Simulation summary

formula & space group & case & functional & remark & result & measured \\
\hline
YIr3 & C2/m & neutral hydrogen in an interstitial position, supercell of 36 atoms & HSE06 hybrid DFT & - & density of states within about 0.4 eV of the Fermi level 0.604 states/eV per atom & - \\
Ca2TiPt3Si4 & C222 & Cu substituting for Pt (4-fold site), 1 in 9 & r2SCAN meta-GGA & - & density of states within about 0.4 eV of the Fermi level 0.425 states/eV per atom & - \\
InAuNiSn & P3m1 & neutral Sn vacancy (site 2 of 3), 36-atom cell & HSE06 hybrid DFT & - & density of states within about 0.4 eV of the Fermi level 0.329 states/eV per atom & - \\
half-Heusler MgPdSb & - & - & HSE06 hybrid DFT & - & density of states within about 0.4 eV of the Fermi level 0.343 states/eV per atom & - \\
Cs3PtO4 & I4/mmm & substitutional fluorine impurity at the oxygen site, 1 out of 16 & HSE06 hybrid DFT & doubtful: the cells may differ in a second way, such as a distortion that only some of them made, so their differences needn't come from the stated change & density of states within about 0.4 eV of the Fermi level 0.487 states/eV per atom & - \\
Cu3AsS4 & I-42m & - & SCAN+rVV10 & - & density of states within about 0.4 eV of the Fermi level 0.186 states/eV per atom & - \\
VCoGe & Pnma & - & r2SCAN+rVV10 & - & density of states within about 0.4 eV of the Fermi level 0.763 states/eV per atom & - \\
MnPd5As & P4/mmm & - & DFT (PBEsol) & - & density of states within about 0.4 eV of the Fermi level 0.341 states/eV per atom; spin polarisation near the Fermi level 37.05 %; largest spin moment on one atom 4.018 μB & - \\
Pd2Si & Fm-3m & As substituting for Si, 1 in 8 & AM05 & - & density of states within about 0.4 eV of the Fermi level 0.505 states/eV per atom & - \\
Hf3Si2 & P4/mbm & substitutional beryllium impurity at the silicon site, 1 out of 12 & MGGAC & - & density of states within about 0.4 eV of the Fermi level 0.623 states/eV per atom & - \\
W4Rh5Zn & P4/mmm & - & AM05 & - & density of states within about 0.4 eV of the Fermi level 0.511 states/eV per atom & - \\
TaW3S5Se3 & Cm & neutral sulfur-on-selenium antisite defect (site 1 of 3), supercell of 24 atoms & GFN1-xTB (tight binding) & - & density of states within about 0.4 eV of the Fermi level 0.369 states/eV per atom & - \\
Fe5Co3B4 & Cm & neutral B vacancy (next to 2 B, 1 Co and 7 Fe), 36-atom cell & HSEsol & - & density of states within about 0.4 eV of the Fermi level 0.293 states/eV per atom; spin polarisation near the Fermi level -33.32 %; net spin moment of the cell 53.42 μB; largest spin moment on one atom 3.082 μB & - \\
AlB5P5As & Pm & - & DFT (PBEsol) & - & density of states within about 0.4 eV of the Fermi level 0.092 states/eV per atom & - \\
La2ScPdO6 & C2/m & - & vdW-DF2 & doubtful: the average over energy may be far from the value at the Fermi level itself, and can even change the other way & density of states within about 0.4 eV of the Fermi level 0.249 states/eV per atom & - \\
Zr3Se2 & I4/mmm & substitutional carbon impurity at the selenium site, C doping level: 3.85% & HISS & - & density of states within about 0.4 eV of the Fermi level 0.295 states/eV per atom & - \\
SrZn3Ga & I4mm & neutral Zn interstitial, 25-atom cell & r2SCAN meta-GGA & - & density of states within about 0.4 eV of the Fermi level 0.361 states/eV per atom & - \\
WMo8Pt3 & P2/m & neutral platinum-on-molybdenum antisite defect (site 5 of 5), supercell of 24 atoms & DFT (PBEsol) & - & density of states within about 0.4 eV of the Fermi level 0.779 states/eV per atom & - \\
In4Al2N5As & Cm & neutral nitrogen vacancy (next to 4 In), supercell of 36 atoms & HSE06 hybrid DFT & - & density of states within about 0.4 eV of the Fermi level 0.131 states/eV per atom & - \\
Fe6PtPdNi2 & P4mm & substitutional chromium impurity at the iron site (site 3 of 6), Cr doping level: 8.33% & r2SCAN meta-GGA & - & density of states within about 0.4 eV of the Fermi level 0.663 states/eV per atom; spin polarisation near the Fermi level -39.95 %; net spin moment of the cell 41.02 μB; largest spin moment on one atom 3.358 μB & - \\
SnGe4C & I-4m2 & P substituting for Ge (next to 2 Ge and 2 Sn), 1 in 20 & WC & - & density of states within about 0.4 eV of the Fermi level 0.193 states/eV per atom & - \\
orthorhombic dimolybdenum carbide & - & - & DFT-LDA & - & density of states within about 0.4 eV of the Fermi level 0.584 states/eV per atom & - \\
Hf5Se4 & I4/m & neutral selenium vacancy, supercell of 27 atoms & DFT (PBEsol) & - & density of states within about 0.4 eV of the Fermi level 0.569 states/eV per atom & - \\
La2IrPt3Si4 & P-4m2 & - & DFT (PBEsol) & - & density of states within about 0.4 eV of the Fermi level 0.485 states/eV per atom & - \\
TiTaSi & P31m & - & optB86b-vdW & doubtful: the average over energy may be far from the value at the Fermi level itself, and can even change the other way & density of states within about 0.4 eV of the Fermi level 0.797 states/eV per atom & - \\
Ti3Cu & Pm-3n & - & r2SCAN+rVV10 & - & density of states within about 0.4 eV of the Fermi level 1.125 states/eV per atom & - \\
beta-BFO & Pnma & - & DFT-LDA & not the ground state & density of states within about 0.4 eV of the Fermi level 0.678 states/eV per atom; spin polarisation near the Fermi level -57.73 %; largest spin moment on one atom 2.552 μB & BiFeO3 (R3c): ordered moment = 3.8 μB (for Fe, approximate) \\
Ca3Pt2Ga9 & C2/m & - & DFT-LDA & - & density of states within about 0.4 eV of the Fermi level 0.331 states/eV per atom & - \\
Sc3CoIn & P63/mmc & substitutional nickel impurity at the cobalt site, 1 out of 6 & HSE06 hybrid DFT & - & density of states within about 0.4 eV of the Fermi level 0.578 states/eV per atom & - \\
MgFeBi2O6 & R3 & substitutional lithium impurity at the magnesium site, 1 out of 4 & r2SCAN meta-GGA & doubtful & density of states within about 0.4 eV of the Fermi level 0.208 states/eV per atom; spin polarisation near the Fermi level 15.12 %; net spin moment of the cell 13.6 μB; largest spin moment on one atom 3.024 μB & - \\
Ti4Pd & I4/mmm & - & mBEEF & - & density of states within about 0.4 eV of the Fermi level 1.234 states/eV per atom & - \\
Ti5Ni5Ge6 & Pm & neutral titanium-on-nickel antisite defect (site 4 of 4), supercell of 32 atoms & DFT-LDA & - & density of states within about 0.4 eV of the Fermi level 0.756 states/eV per atom & - \\